Calculated properties

Task: estimate the r2SCAN on r2SCAN+rVV10 geometries result for the adsorbed product of the step O-MoOCl3* + H → O-MoOCl2* + HCl (earlier: MoOCl4 binds at O-H and loses Cl as HCl) on α-cristobalite SiO2(101) surface with 4.9 single silanol groups per nm² (surface coverage 0.61 nm⁻²) (remark: the product may have lower forms).
Answer: E_vac(with adsorbate) − E_vac(without adsorbate) 0.41 eV